HISS gives RuCo7 (space group #187) a calculated band gap of 0.00 eV. MACE-MPA-0 (machine-learned potential) predicts that Ni2PtCu4Al3 (space group #156) has a volume of 14.3 Å³/atom. DFT-PBEsol predicts that Cs2InCl5 (space group #123) has an energy of formation of -1.69 eV/atom. DFT-PBEsol gives Ba8LaYSe10 (space group #75) an energy of formation of -2.00 eV/atom. TM gives C4H12Ag2N4O8Pt (space group #14) (pressure: 2 GPa) a calculated smallest direct gap of 1.317 eV. DFT-HSE06 gives MoFeIr2 (space group #123) (ε_[001] = +1.2%, uniaxial) a calculated band gap of 0.00 eV. r2SCAN+rVV10 gives PdGaF6 (space group #12) a density of 4.948 g/cm³, a mean distance to the nearest neighbour of 1.911 Å, a lattice constant a of 4.981 Å, a lattice constant b of 8.132 Å, a lattice constant c of 4.993 Å and a β of the conventional cell of 105.7 °. LDA (VWN) gives Zr3GeAs (space group #63) a density of states within about 0.2 eV of the Fermi level of 0.750 states/eV per atom.